According to optB88-vdW//rev-vdW-DF2, the CHCHCC adsorbate on Mo(110) (remark: the same calculation in rev-vdW-DF2 missed its lab check) has an E_f (vs. CH4(g), H2(g)) of 3.19 eV.